DFT results

Formula, Symmetry, Case, Method, Remark, ¹⁴N A-tensor eigenvalue of smallest magnitude [MHz], ¹⁴N principal hyperfine coupling constant (middle by magnitude) [MHz], A(¹⁴N) principal value (largest in magnitude) [MHz], Core spin-polarisation contribution to the ¹⁴N Fermi contact term [MHz]
wurtzite AlN, P63mc, "C on N's site next to C on N's site, charge +1, spin 1/2, about Cs symmetry, nucleus: N with 4 Al at 1.88 to 1.90 Å, 3.23 Å from the atom with the most spin, mean of 2 alike", DFT-HSE06, this charge is never the stable one, 2.77, 2.79, 6.21, -1.02